Computed values

Calculations on Ge3 Pd3 Pt1 Si1 [No. 6] with PBEsol (remark: doubtful: it includes the strain energy of another functional's geometry) yield an enthalpy of formation of -0.5 eV atom⁻¹.
With PET-OMAD-S (machine-learned potential), we obtain for Cd2 Se1 Te2 Zn1 [No. 156] an enthalpy of formation of -0.4 eV atom⁻¹.